Computed values

alpha-Al2O3 (R-3c), Si on Al's site next to Zn on Al's site, charge +1, C1 symmetry by HSE06 at r²SCAN's lattice → average distance between the defect Si atom and 3 neighboring O atoms 1.754 Å
C-type Y$_{2}$O$_{3}$, (Hf$_{Y}$–Si$_{Y}$) defect complex, C1 geometry, q = 0 by HSE06 at r²SCAN's lattice → average distance between the defect Si atom and 3 neighboring O atoms 1.700 Å